Compound & System & Method & Remark & Result \\
\hline
O solute at the (11$\bar{2}$4)[1$\bar{1}$00] symmetrical tilt grain boundary in hcp Ru & one solute atom per 0.65 nm² & DFT-r2SCAN & not checked against measurements; the host has moments that may be an artifact & free-surface segregation energy from an interstitial site in bulk Ru (negative if bound) (solute at its most stable site on either fracture surface) -4.13 eV \\
H-doped Ru(0001)/bilayer graphene coincidence interface & one solute atom per 0.82 nm², matched at 13:16 surface cells, rotated by 13.9°, graphene strained by -1% and -1% & r2SCAN+rVV10 & not checked against measurements; an idealized interface, with no sites tried inside the graphene & free-surface segregation energy from an interstitial site in bulk Ru (negative if bound) (solute on the graphene fracture surface) 1.23 eV \\
B impurity at the coincidence-matched Ru(0001)/Ta(110) (bcc) heterointerface & one solute atom per 0.76 nm², matched at 6:5 surface cells, rotated by 19.5°, Ta strained by 0.2% and -1.8% & DFT-r2SCAN & not checked against measurements; an idealized interface, with no sites tried inside the Ta; the conductor would break within itself first & free-surface segregation energy from an interstitial site in bulk Ru (negative if bound) (solute on the Ta fracture surface) -1.19 eV \\
B at the coincidence interface of Ru(0001) with Si-terminated 3C-SiC(111) & one solute atom per 0.76 nm², matched at 4:3 surface cells, rotated by 30°, SiC strained by 1.4% and 1.4% & DFT-r2SCAN & not checked against measurements; an idealized interface, with no sites tried inside the SiC; a lower, rearranged form isn't counted & free-surface segregation energy from an interstitial site in bulk Ru (negative if bound) (solute on the Ru fracture surface) -1.18 eV \\
oxygen at the coincidence interface joining Ru(0001) to β-Si$_{3}$N$_{4}$(0001) & one solute atom per 1.58 nm², matched at 25:3 surface cells, rotated by 30°, Si3N4 strained by 2.6% and 2.6% & DFT-r2SCAN & not checked against measurements; an idealized interface, with no sites tried inside the Si3N4 & free-surface segregation energy from an interstitial site in bulk Ru (negative if bound) (solute on the Ru fracture surface) -4.29 eV \\
N at the coincidence interface of Ru(0001) with N-terminated wurtzite AlN(000-1) & one solute atom per 0.76 nm², matched at 4:3 surface cells, rotated by 30°, AlN strained by 0.5% and 0.5% & DFT-r2SCAN & not checked against measurements; an idealized interface, with no sites tried inside the AlN & free-surface segregation energy from an interstitial site in bulk Ru (negative if bound) (solute on the Ru fracture surface) -3.11 eV \\